{"formula": "Pb3ZrTi2O9", "sg": "Cmm2", "case": "Sb substituting for Ti, 1 in 4", "xc": "r2SCAN meta-GGA", "net μ_spin per cell [μ_B]": 1, "maximum spin magnetic moment on a single atom [μ_B]": 0.110}
{"formula": "Sr2Co2O5", "sg": "P4/mmm", "case": "nitrogen dopant on an oxygen site (N_O) (site 2 of 2), 20% N substitution", "xc": "LAK", "net μ_spin per cell [μ_B]": 6.085, "maximum spin magnetic moment on a single atom [μ_B]": 2.288}